First-principles data

Compound & System & Method & Remark & Harm. freq. [cm⁻¹] \\
\hline
amorphous SiO2 with 4.1 OH per nm² & band of the scissor of CH2 bonded to C and Si (one mode per cell) at the reacting site after the step O-H* + O-Si(nPr)Cl2* → (O)2Si(nPr)Cl* + HCl (earlier: Si(nPr)Cl3 binds at O-H and loses Cl as HCl), 1.5 nm² cell & DFT-PBEsol & such values missed their lab check in r2SCAN+rVV10; one small patch, and a learned potential made the glass; the product may have lower forms & 1362 \\